DFT results

Q: What does r2SCAN+rVV10 give for a Si atom (in C4H12NSi; bonded to 2 H and N, and to O of the surface) of the adsorbed product of the step O-H* + SiH2(NEt2)2 → O-SiH2(NEt2)* + HNEt2 on hydroxylated α-Al2O3(0001), with 15.3 bridging OH per nm² (coverage 0.73 per nm²) (remark: the product may have lower forms)?
A: The bond length Si-H is 1.49 Å, the bond length Si-N is 1.74 Å, the bond length Si-O (to the surface) is 1.63 Å and the height above the adsorbate-free surface's top heavy atom is 1.7 Å.

Q: What does r2SCAN+rVV10 give for a surface Si atom (bonded to H and 3 O; 1.4 Å below the adsorbate-free surface's top heavy atom) beside reacted SiH2I2 (split into HI2Si (on O) and H (on Si)) on dried amorphous SiO2, with strained, exposed Si and 1.4 free OH per nm² (coverage 0.69 per nm²) (remark: one small patch, and a learned potential made the glass; the surface is metastable, as it has a lower form; other products may be lower)?
A: The bond length Si-H is 1.47 Å, the shortest bond length Si-O is 1.62 Å and the longest bond length Si-O is 1.64 Å.

Q: What does r2SCAN+rVV10 give for a Si atom (in SiH; bonded to H, and to O and 2 Ru of the surface) of reacted SiH3 (split into SiH2 (on O and Ru) and H (on Ru)) on Ru(0001), with a quarter layer of O in hcp hollows (2×2) (coverage 0.99 per nm²) (remark: other products may be lower)?
A: The bond length Si-H is 1.48 Å, the bond length Si-O (to the surface) is 1.62 Å, the shortest bond length Si-Ru (to the surface) is 2.40 Å, the longest bond length Si-Ru (to the surface) is 2.47 Å and the height above the adsorbate-free surface's top heavy atom is 0.8 Å.

Q: What does r2SCAN+rVV10 give for a surface Si atom (bonded to H and 2 Si, and to Cl of the adsorbate; level with the adsorbate-free surface's top heavy atom) beside reacted SOCl2 (split into ClOS (on Si) and Cl (on Si)) on H-terminated Si(100)-(2×1) (one H per dimer atom) (at a coverage of 0.85/nm²) (remark: other products may be lower)?
A: The bond length Si-H is 1.49 Å, the bond length Si-Si is 2.35 Å and the bond length Si-Cl (to the adsorbate) is 2.08 Å.

Q: What does r2SCAN+rVV10 give for a surface Si atom (bonded to H, 4 Ni and Si; 0.2 Å above the adsorbate-free surface's top heavy atom) beside reacted HCl (split into Cl (on Si) and H (on Si)) on clean NiSi(010) slab (Miller indices referred to the Pnma cell with b shortest) (at a coverage of 0.89/nm²) (remark: the thin slab distorts; the surface is metastable, as it has a lower form; other products may be lower)?
A: The bond length Si-H is 1.50 Å, the shortest bond length Si-Ni is 2.27 Å, the longest bond length Si-Ni is 2.45 Å and the bond length Si-Si is 2.47 Å.

Q: What does r2SCAN+rVV10 give for a surface Si atom (bonded to H, 2 Si and 4 Ti; level with the adsorbate-free surface's top heavy atom) beside reacted PH3 (split into PH2 (on Si and Ti) and H (on Si and Ti)) on clean C54-TiSi2(001) slab (at a coverage of 0.64/nm²) (remark: the thin slab distorts; the surface is metastable, as it has a lower form; other products may be lower)?
A: The bond length Si-H is 1.64 Å, the shortest bond length Si-Si is 2.53 Å, the longest bond length Si-Si is 2.56 Å, the shortest bond length Si-Ti is 2.61 Å and the longest bond length Si-Ti is 2.95 Å.

Task: estimate the r2SCAN+rVV10 result for a Si atom (bonded to H and 3 C) of intact adsorbed SiHMe3 on clean NiAl(110) (at a coverage of 1.08/nm²).
Answer: bond length Si-H 1.54 Å, bond length Si-C 1.86 Å and height above the adsorbate-free surface's top heavy atom 3.2 Å

Q: What does r2SCAN+rVV10 give for a surface Si atom (bonded to H, Si and Ge, and to N of the adsorbate; level with the adsorbate-free surface's top heavy atom) beside reacted Sn(NMe2)4 (split into C6H18N3Sn (on Ge) and C2H6N (on Si)) on hydrogen-passivated Si0.5Ge0.5(100)-2×1 surface (one H on each dimer atom) (at a coverage of 0.82/nm²) (remark: one random arrangement of the alloy; other products may be lower)?
A: The bond length Si-H is 1.50 Å, the bond length Si-Si is 2.36 Å, the bond length Si-Ge is 2.39 Å and the bond length Si-N (to the adsorbate) is 1.73 Å.

Q: What does r2SCAN+rVV10 give for a surface Si atom (bonded to H, 3 Co and 2 Si; level with the adsorbate-free surface's top heavy atom) beside reacted SiH4 (split into SiH3 (on Co) and H (on Co and Si)) on clean CoSi2(111) with the surface stacking sequence Si/Co/Si (at a coverage of 0.91/nm²) (remark: other products may be lower)?
A: The bond length Si-H is 1.71 Å, the shortest bond length Si-Co is 2.21 Å, the longest bond length Si-Co is 2.25 Å, the shortest bond length Si-Si is 2.59 Å and the longest bond length Si-Si is 2.60 Å.

Task: estimate the r2SCAN+rVV10 result for a Si atom (bonded to 2 H and 2 I, and to O of the surface) of intact adsorbed SiH2I2 on OH-terminated amorphous InGaZnO4 (6.9 OH nm⁻²) (at a coverage of 0.86/nm²) (remark: one small patch, and a learned potential made the glass; the surface is metastable, as it has a lower form; at best metastable, as a reacted form is lower).
Answer: bond length Si-H 1.47 Å, shortest bond length Si-I 2.47 Å, longest bond length Si-I 2.69 Å, bond length Si-O (to the surface) 1.90 Å and height above the adsorbate-free surface's top heavy atom 0.9 Å

Q: What does r²SCAN give for Si_Ga-H_i in GaAs (charge state 0, C_3v symmetry)?
A: The bond length Si-H (at the defect, 64-site cell, one k-point) is 1.519 Å and the net spin moment is 0 μB.